Computed values

Task: estimate the DFT-r2SCAN result for SrTa2V2O11 [Cm, no. 8].
Answer: calculated least direct gap with spin-orbit coupling 3.10 eV

Q: What does DFT-r2SCAN give for YFe2Ga3 [Cmcm, no. 63]?
A: The states at the Fermi level per eV per atom of its element (Y 4d) is 0.49, the states at the Fermi level per eV per atom of its element (Fe 3d) is 0.79, the states at the Fermi level per eV per atom of its element (Ga 4s) is 0.022 and the states at the Fermi level per eV per atom of its element (Ga 4p) is 0.19.

Task: estimate the DFT-r2SCAN result for Pt3Ga [I4/mcm, no. 140].
Answer: shear modulus 63.6 GPa, Young's modulus 175 GPa, Poisson ratio 0.38, density 18.2 g/cm³, hydrostatic bulk modulus 233 GPa and universal anisotropy index 0.58

Q: What does r²SCAN+rVV10 shifted to the HSE06 gap give for ordered AgBr0.75Cl0.25 [Pmmn, no. 59]?
A: The refractive index at 589 nm (along a) is 2.10, the refractive index at 589 nm (along b) is 2.08 and the refractive index at 589 nm (along c) is 2.11.

Q: What does DFT-r2SCAN give for Dy2Ru3Ge5 [Ibam, no. 72]?
A: The nearest neighbours (Ru–Ge) is 2.40 Å and the nearest neighbours (Dy–Ge) is 2.97 Å.

Task: estimate the r²SCAN+rVV10 result for AuGeTe3 [C2/m, no. 12].
Answer: interband ε2 (0.5 eV) 9.1, interband ε2 (0.75 eV) 11, interband ε2 (1 eV) 16, interband ε2 (1.25 eV) 16, interband ε2 (1.5 eV) 17 and interband ε2 (2 eV) 15

Task: estimate the DFT-HSE06 result for C6H18Cl2N2O4 [P1, no. 1].
Answer: calculated least direct gap 6.54 eV and calculated band gap with spin-orbit coupling 6.50 eV

Task: estimate the DFT-r2SCAN result for Tl4TeO5 [P-1, no. 2].
Answer: mean Bader basin volume (Tl) 27.2 Å³, mean Bader basin volume (Te) 9.0 Å³ and mean Bader basin volume (O) 13.9 Å³

Task: estimate the DFT-r2SCAN result for Mg5Rh4Ag [P4/mmm, no. 123].
Answer: absorption of a small sphere in water (400 to 700 nm) 25 μm²/μm³ and absorption of a small sphere in water (700 to 1350 nm) 4.9 μm²/μm³

Q: What does DFT-r2SCAN give for CsAg2HfF8 [C2/m, no. 12]?
A: The electron mass (at 16° from the normal to the ab plane) is 8.8 m_e, the electron mass (along b) is 17 m_e and the electron mass (at 16° from a) is 33 m_e.

Task: estimate the DFT-r2SCAN result for La4ZnGaN [Cmcm, no. 63].
Answer: absorption of a small sphere in water (400 to 700 nm) 20 μm²/μm³ and absorption of a small sphere in water (700 to 1350 nm) 4.7 μm²/μm³

Q: What does DFT-r2SCAN give for Ba2Pd6CuSb [C2/m, no. 12]?
A: The colour CIELAB (L*) is 78, the colour CIELAB (a*) is -3, the colour CIELAB (b*) is 2 and the colour CIELAB (C*) is 3.